{"formula": "TaCuSi2 (tantalum copper silicide)", "sg": "P4/nmm", "xc": "r2SCAN meta-GGA", "real part of the dielectric constant at a wavelength of 633 nm": 17, "imaginary part of the dielectric constant at a wavelength of 633 nm": 30}
{"formula": "Cu-Sn compound Cu2Sn3", "sg": "R-3c", "xc": "r2SCAN meta-GGA", "plasma frequency [eV]": 5.95, "RMS Fermi velocity [×10⁵ m/s]": 8.67, "ρ_0 × λ [×10⁻¹⁶ Ω m²]": 12.9, "ω_p,min [eV]": 5.87, "largest principal value of ω_p [eV]": 5.99, "resistivity scaling figure of merit ρλ for the best axis [×10⁻¹⁶ Ω m²]": 12.6}